## hydroxylated wurtzite ZnO(0001), with 5.6 bridging OH per nm², surface Zn atom (bonded to 3 O, and to O of the adsorbate; 1.2 Å below the adsorbate-free surface's top heavy atom) beside reacted EtOH (split into C2H5O (on Zn) and H (on O)), coverage 0.92 per nm²
r2SCAN ΔSCF on r2SCAN+rVV10 geometries results
remark: the slab has an unscreened polarization field; the slab's own field lowers the top's lines by roughly 0.2 eV against the substrate's; other products may be lower
zinc 2p3/2 core-electron binding energy shift (ΔCEBE) from the same level in the substrate: 0.10 eV
initial-state Zn 2p3/2 chemical shift referenced to the substrate signal: -0.08 eV

## clean amorphous InGaZnO4, surface Zn atom (bonded to 3 O, and to N of the adsorbate; 1.1 Å below the adsorbate-free surface's top heavy atom) beside reacted ZrCp(NMe2)3 (split into C9H17N2Zr (on O and Zn) and C2H6N (on Ga)), coverage = 0.86/nm2
r2SCAN ΔSCF on r2SCAN+rVV10 geometries results
remark: its lab check passed, but had no case like this; one small patch, and a learned potential made the glass; other products may be lower
zinc 2p3/2 core-electron binding energy shift (ΔCEBE) from the same level in the substrate: 0.33 eV
initial-state Zn 2p3/2 chemical shift referenced to the substrate signal: 0.48 eV
relaxation contribution to the Zn 2p3/2 chemical shift with respect to the substrate peak: -0.15 eV